| Compound | Space group | experimental value | Functional | Result |
|---|---|---|---|---|
| NaCo2F6 | P1 | - | r²SCAN+U | mass density 3.75 g cm⁻³; E_compound − E_competing phases 39 meV/atom |
| cubic titanium trialuminide | - | TiAl3 (I4/mmm): density = 3.36 g/cm³ | r2SCAN meta-GGA | mass density 3.45 g cm⁻³; E_compound − E_competing phases 33 meV/atom; cohesive energy (E_coh) 4.27 eV/atom; electronic DOS g(E_F) 0.55 per eV per atom |
| Ba2ZnAs2 | Ibam | - | r²SCAN+rVV10 | mass density 5.39 g cm⁻³; cohesive energy (E_coh) 3.62 eV/atom |
| CrIrSi | Pnma | - | r2SCAN meta-GGA | mass density 10.72 g cm⁻³; E_compound − E_competing phases -153 meV/atom; cohesive energy (E_coh) 5.73 eV/atom; electronic DOS g(E_F) 0.04 per eV per atom |
| AgCu2VSe4 | P-42m | - | r²SCAN+rVV10 | mass density 5.38 g cm⁻³; E_compound − E_competing phases 13 meV/atom; cohesive energy (E_coh) 3.88 eV/atom |
| Cd(OH)2·H2O | Cm | - | r²SCAN+D4 | mass density 3.89 g cm⁻³; E_compound − E_competing phases 32 meV/atom |
| SnGe5Te3 | P3m1 | - | r²SCAN+rVV10 | mass density 6.33 g cm⁻³; E_compound − E_competing phases 176 meV/atom; cohesive energy (E_coh) 3.39 eV/atom; electronic DOS g(E_F) 0.21 per eV per atom |
| α-quartz germanium oxide | - | density = 4.28 g/cm³ (hexagonal quartz-like) | r²SCAN+U | mass density 4.26 g cm⁻³ |
| Co2F7 | P1 | - | r2SCAN meta-GGA | mass density 3.80 g cm⁻³; E_compound − E_competing phases 65 meV/atom; cohesive energy (E_coh) 3.64 eV/atom |
| Cs2CaTa2O7 | Imm2 | - | r2SCAN meta-GGA | mass density 6.69 g cm⁻³; cohesive energy (E_coh) 6.19 eV/atom |
| BaRh4As12 | Im-3 | - | r2SCAN meta-GGA | mass density 7.49 g cm⁻³; cohesive energy (E_coh) 4.00 eV/atom; electronic DOS g(E_F) 0.445 per eV per atom |
| Sc(HF2)F2 | R3 | - | r2SCAN meta-GGA | mass density 1.90 g cm⁻³; cohesive energy (E_coh) 5.00 eV/atom |
| LuScO3 (lutetium scandate) | R-3 | - | GGA-PBE | mass density 6.91 g cm⁻³; E_compound − E_competing phases 50 meV/atom; cohesive energy (E_coh) 7.02 eV/atom |
| (NH4)2HAsO4 | P2_1/c | density = 1.99 g/cm³ (298 K) | r²SCAN+rVV10 | mass density 2.09 g cm⁻³; E_compound − E_competing phases 8 meV/atom; cohesive energy (E_coh) 3.67 eV/atom |
| Sr2SI2 | P-3m1 | - | r2SCAN meta-GGA | mass density 3.97 g cm⁻³; E_compound − E_competing phases 39 meV/atom; cohesive energy (E_coh) 3.93 eV/atom |
| CrB-type CaSi | Cmcm | density = 2.386 g/cm³ (X-ray) | r2SCAN meta-GGA | mass density 2.39 g cm⁻³; E_compound − E_competing phases -64 meV/atom; cohesive energy (E_coh) 3.98 eV/atom; electronic DOS g(E_F) 0.37 per eV per atom |